DFT results

formula	symmetry	case	functional	remark	surface energy σ [J m-2]
V2W	P-3m1	(12-31) surface	DFT (r2SCAN)	-	3.1
MgW2N4	R-3m	(0001) face	r2SCAN+rVV10	-	0.3
Ba4Mn4CrO4(SO4)7	P3	(01-11) surface	r2SCAN+U	-	0.5
KHf4Nb2N9	P2/m	(001) face	DFT (r2SCAN)	may be polar	1.0